When the Au2AgSn (001) surface (No. 63) (slab thickness = 7.4 Å) is calculated with DFT (PBEsol), the surface energy is 0.69 J/m².

When Pb2SSe (No. 166) is calculated with DFT (PBEsol), the lattice constant a is 4.243 Å, the lattice constant c is 41.57 Å, the density is 8.075 g/cm³, the mean distance to the nearest neighbour is 2.990 Å and the shortest distance between two atoms is 2.961 Å.

When a neutral Ni-on-Se antisite in KNi2Se2 (I4/mmm) (25-atom cell) is calculated with DFT (PBEsol) (remark: doubtful: the cell's symmetry or starting geometry may have kept it from a lower structure), the spin polarisation near the Fermi level is -0.44 %, the net spin moment of the cell is 0.224 μB and the largest spin moment on one atom is 0.031 μB.

When SrPd2As2 (No. 10) is calculated with DFT (PBE), the density of states within about 0.4 eV of the Fermi level is 0.408 states/eV per atom.